Calculations on the near-interfacial B_Si defect with H incorporated in Si4O5N2-on-Si(001) (in the silicon, 7.7 Å away from interface 1) with HSE06 (remark: one site in one model; not checked against measurements) yield a binding energy referenced to interstitial hydrogen 5.5 Å inside the silicon (positive when bound, Fermi level at the silicon valence band edge) of 0.80 eV, a binding energy relative to interstitial H at a depth of 5.5 Å in the Si (positive if bound) with the Fermi level at Si midgap of 0.80 eV and a binding energy relative to interstitial H at a depth of 5.5 Å in the Si (positive if bound) with the Fermi level at the Si conduction band minimum of 0.22 eV.